Computed values

Within HSE06-D3(BJ)//r2SCAN+rVV10, a neutral Y atom on Al's site in clean AlN(0001)-2×2 with Al adatoms (1.00 nm² cell) (remark: includes a rearrangement of the surface; its k-points omit Γ, so the gap may be too wide) is found to have a computed gap of the thin slab with its surface states (with Y in an adatom's place) of 1.63 eV, a highest occupied level of the slab (with Y in an adatom's place, relative to vacuum) of -3.49 eV, a lowest unoccupied level of the slab (with Y in an adatom's place, relative to vacuum) of -1.86 eV, a computed gap of the thin slab with its surface states (with Y in the top atomic layer (a site that bears an adatom)) of 1.45 eV, a highest occupied level of the slab (with Y in the top atomic layer (a site that bears an adatom), relative to vacuum) of -4.26 eV and a lowest unoccupied level of the slab (with Y in the top atomic layer (a site that bears an adatom), relative to vacuum) of -2.81 eV.
A C atom (bonded to O and 2 C; one of 2 alike) of intact adsorbed acetylacetone (enol) on pristine InP (110) facet (coverage 0.68 × 10¹⁴ cm⁻²) was studied in PBEsol ΔSCF on r2SCAN+rVV10 geometries (remark: not checked against measurements; less sure, as electrons probably drifted into a level that the hole pulls down), where its C 1s BE shift vs. C bound to O and 2 C in Hacac vapor, r(C–O) 1.25 Å, r(C–C) 1.43–1.50 Å equals -1.13 eV.
cadmium(II) telluride (CdTe) (F-43m) (compressive loading in the [110] direction, uniaxial stress state) was studied in HSE06 on r2SCAN geometries (remark: past the first instability in r2SCAN; on a coarse k-mesh that may miss the band edges), where its band-gap energy at the highest point of the r2SCAN stress–strain curve equals 0.14 eV.
the P6₃mc phase of InN with 2.78% of its indium atoms replaced by germanium (8.9×10²⁰ cm⁻³) (periodic dopants in charge state q = 0, undoped lattice parameters from r2SCAN, w/o SOC) was studied in HSE06 on r2SCAN geometries (remark: this method missed its lab check), where its m_opt,∥c (undoped host, RBA, matched electron concentration) equals 0.361 m₀ and its optical effective mass normal to c of the undoped host at the same electron density in the rigid-band approximation equals 0.396 m₀.
the gas-phase protolysis Ru(acac)2(CO)2 + HCl → Ru(acac)Cl(CO)2 + Hacac (Hacac: acetylacetone (enol), acac: acetylacetonate) was studied in PW6B95-D3(BJ)//ωB97X-D3(BJ) (remark: the same calculation in ωB97M-V missed its lab check on transition metals' reaction enthalpies), where its ΔH of reaction at 298 K equals 57.3 kJ mol⁻¹.
Fe(i) in aluminium antimonide (AlSb) (charge q = 0, 2S = 2, n_def = 1×10²⁰ cm⁻³) was studied in r2SCAN + T-matrix and Boltzmann transport (remark: this method missed its lab check; leaves out scattering by the defect's spin or reorientation), where its lattice thermal conductivity κL at 300 K for a boundary mean free path of 20 nm equals 5.14 W m-1 K-1, its lattice thermal conductivity κL at 300 K for a boundary mean free path of 100 nm equals 11.7 W m-1 K-1 and its lattice thermal conductivity κL at 300 K for a boundary mean free path of 1000 nm equals 22.5 W m-1 K-1.
Within r2SCAN+rVV10, I-adsorbed Al(100) (θ = 6.3 I/nm², initially adsorbate-free surface) (1.27 nm² surface cell) (remark: a rebuilt layer, which a real surface needn't reach) is found to have a mean Bader charge per added iodine atom bonded to 2 Al of -0.71 e and a mean I-Al bond length for added I bonded to 2 Al of 2.778 Å.
An O atom (bonded to 2 In and 1 Zn at 1.93 to 2.20 Å) in amorphous In-Ga-Zn oxide (In:Ga:Zn = 2:1:2) (defect-free, quenched sample 6) was studied in r2SCAN with semicore states (remark: such values missed their lab check; a learned potential made the glass), where its C_Q (e²qQ/h) of ¹⁷O equals 5.64 MHz.